GGA-PBEsol predicts that HfSiO4 in P21/c has a hole mass (harmonic mean over directions) of 2.033 m_e.
GGA-PBE gives BaPbO2S in P4/mmm, tetragonal (pressurized to 1.5 GPa) (remark: doubtful) a density of states within about 0.2 eV of the Fermi level of 0.260 states/eV per atom.
revPBE gives CdPbTe2 in P3m1, trigonal a calculated band gap of 0.94 eV.
r²SCAN gives ordered Sn0.25Ge0.75Te in C2/m, monoclinic ([100] axis strained uniaxially by -2.4%) a volume of 27.7 Å³ per atom.